Simulation summary

triclinic SrAg$_2$GeS$_2$Se$_2$ (P1), -1% (010) biaxial strain; r²SCAN; ε$_⊥$ (normal to the (010) plane) 1.578 %